DFT results

Calculations on an O atom (bonded to 3 In; 3.17 Å from the defect) at an O vacancy holding one H (charge -1; as H on metal; the missing O was bonded to 2 In and 1 Zn; nearest metals Zn at 1.7 Å, In at 1.7 Å, In at 2.3 Å, Zn at 3.2 Å and In at 3.3 Å) in low-density amorphous InGaZnO4 (5.53 g/cm³) with LAK on r2SCAN geometries (remark: such values missed their lab check; a learned potential made the glass; metals trap two of the electrons, and in HSE06 such forms are almost never as stable as charge +1) yield an electric quadrupole coupling constant C_Q of the O-17 nucleus of 3.64 MHz.
Calculations on an O atom (bonded to 2 In and 2 Zn; 3.68 Å from the defect) at an O vacancy holding one H (charge -1; as H on metal; the missing O was bonded to 2 In and 2 Zn; nearest metals Zn at 1.9 Å, In at 2.1 Å, In at 2.1 Å, Zn at 2.5 Å and In at 3.2 Å) in amorphous In-Ga-Zn oxide (In:Ga:Zn = 5:1:6) with HSE06 on r2SCAN geometries (remark: such values missed their lab check; a learned potential made the glass; it may ionize in a larger cell; metals trap two of the electrons, and in HSE06 such forms are almost never as stable as charge +1) yield an electric quadrupole coupling constant C_Q of the O-17 nucleus of 2.68 MHz.
With HSE06 on r2SCAN geometries, we obtain for an O atom (bonded to 4 In; to 3 In and 1 Zn without the defect; 3.96 Å from the defect) at an O vacancy holding two H (charge +2; as one H on metal and a hydroxyl; the missing O was bonded to 2 In and 2 Ga; nearest metals Ga at 1.8 Å, Ga at 2.2 Å, In at 2.4 Å, In at 2.5 Å and Zn at 3.5 Å) in amorphous oxide with a metal composition of In:Ga:Zn = 4:2:3 (remark: such values missed their lab check; a learned potential made the glass) an electric quadrupole coupling constant C_Q of the O-17 nucleus of -2.45 MHz.
Calculations on an O atom (bonded to 3 Ga; 2.93 Å from the defect) at an O vacancy (charge +2; the missing O was bonded to 1 In and 2 Ga; nearest metals Ga at 2.3 Å, Ga at 2.3 Å, Ga at 2.6 Å, Ga at 2.8 Å and In at 3.1 Å) in a-In-Ga-O (cation ratio In:Ga = 1:1) with LAK on r2SCAN geometries (remark: such values missed their lab check; a learned potential made the glass) yield an electric quadrupole coupling constant C_Q of the O-17 nucleus of 6.17 MHz.